At the DFT-r2SCAN level, Rb2W2O7 in No. 14 shows a stiffness matrix element C11 of 123 GPa, a stiffness matrix element C12 of 28.1 GPa, a stiffness matrix element C13 of 58.5 GPa, a stiffness matrix element C22 of 54.1 GPa, a stiffness matrix element C23 of 34.8 GPa and a stiffness matrix element C33 of 152 GPa.
At the r2SCAN+rVV10 level, C5H4N2O4Zn in No. 14 shows a stiffness matrix element C44 of 10.8 GPa, a stiffness matrix element C55 of 9.0 GPa, a stiffness matrix element C66 of 19.2 GPa, a stiffness matrix element C15 of 1.6 GPa, a stiffness matrix element C25 of -5.5 GPa and a stiffness matrix element C35 of 1.3 GPa.
According to DFT-r2SCAN, L10 CuAu in P4/mmm has a stiffness matrix element C11 of 174 GPa, a stiffness matrix element C12 of 149 GPa, a stiffness matrix element C13 of 153 GPa, a stiffness matrix element C33 of 166 GPa, a stiffness matrix element C44 of 66.8 GPa and a stiffness matrix element C66 of 38.8 GPa.
At the DFT-r2SCAN level, NaBi3V2O10 in No. 1 shows a stiffness matrix element C11 of 78.3 GPa, a stiffness matrix element C12 of 34.0 GPa, a stiffness matrix element C13 of 14.1 GPa, a stiffness matrix element C22 of 92.0 GPa, a stiffness matrix element C23 of 25.0 GPa and a stiffness matrix element C33 of 83.9 GPa.
According to DFT-r2SCAN, CaCu2Zn10 in No. 69 has a stiffness matrix element C11 of 142 GPa, a stiffness matrix element C12 of 60.2 GPa, a stiffness matrix element C13 of 61.0 GPa, a stiffness matrix element C22 of 137 GPa, a stiffness matrix element C23 of 69.2 GPa and a stiffness matrix element C33 of 142 GPa.
At the DFT-r2SCAN level, VSb2 in C2/m shows a stiffness matrix element C11 of 182 GPa, a stiffness matrix element C12 of 50.8 GPa, a stiffness matrix element C13 of 14.7 GPa, a stiffness matrix element C22 of 140 GPa, a stiffness matrix element C23 of 60.2 GPa and a stiffness matrix element C33 of 148 GPa.
According to r2SCAN+U, Mn5Ti(PO4)6 in P1 has a stiffness matrix element C45 of 0.0 GPa, a stiffness matrix element C46 of -10.2 GPa and a stiffness matrix element C56 of -0.2 GPa.
According to DFT-r2SCAN, Y8Ag2Ga in C2/m has a stiffness matrix element C11 of 89.8 GPa, a stiffness matrix element C12 of 30.6 GPa, a stiffness matrix element C13 of 38.6 GPa, a stiffness matrix element C22 of 94.5 GPa, a stiffness matrix element C23 of 36.8 GPa and a stiffness matrix element C33 of 83.5 GPa.
According to r2SCAN+rVV10, Tl4SnS4 in P21/c has a stiffness matrix element C11 of 37.8 GPa, a stiffness matrix element C12 of 19.6 GPa, a stiffness matrix element C13 of 20.8 GPa, a stiffness matrix element C22 of 40.9 GPa, a stiffness matrix element C23 of 18.1 GPa and a stiffness matrix element C33 of 37.5 GPa.
According to DFT-r2SCAN, Ti2Pd2Cu3 in No. 12 has a stiffness matrix element C44 of 99.9 GPa, a stiffness matrix element C55 of 56.9 GPa, a stiffness matrix element C66 of 97.6 GPa, a stiffness matrix element C15 of -7.4 GPa, a stiffness matrix element C25 of 5.3 GPa and a stiffness matrix element C35 of -4.2 GPa.
At the DFT-r2SCAN level, Ca2RhCuIn in No. 44 shows a stiffness matrix element C44 of 20.7 GPa, a stiffness matrix element C55 of 34.5 GPa and a stiffness matrix element C66 of 26.6 GPa.
According to DFT-r2SCAN, La2YC6 in No. 12 has a stiffness matrix element C44 of 54.1 GPa, a stiffness matrix element C55 of 99.3 GPa, a stiffness matrix element C66 of 27.0 GPa, a stiffness matrix element C15 of -96.4 GPa, a stiffness matrix element C25 of 26.4 GPa and a stiffness matrix element C35 of -6.7 GPa.
According to DFT-r2SCAN, YNi2Si3 in No. 139 has a stiffness matrix element C11 of 250 GPa, a stiffness matrix element C12 of 39.6 GPa, a stiffness matrix element C13 of 113 GPa, a stiffness matrix element C33 of 252 GPa, a stiffness matrix element C44 of 96.5 GPa and a stiffness matrix element C66 of 65.4 GPa.
According to DFT-r2SCAN, ZrRu3Al2 in No. 123 has a stiffness matrix element C11 of 353 GPa, a stiffness matrix element C12 of 128 GPa, a stiffness matrix element C13 of 129 GPa, a stiffness matrix element C33 of 379 GPa, a stiffness matrix element C44 of 75.7 GPa and a stiffness matrix element C66 of 105 GPa.
At the DFT-r2SCAN level, Ba3Zn3Ga2 in No. 63 shows a stiffness matrix element C44 of 13.3 GPa, a stiffness matrix element C55 of 23.2 GPa and a stiffness matrix element C66 of 3.9 GPa.
At the DFT-r2SCAN level, ZrWMn in No. 74 shows a stiffness matrix element C44 of 62.7 GPa, a stiffness matrix element C55 of 77.3 GPa and a stiffness matrix element C66 of 71.3 GPa.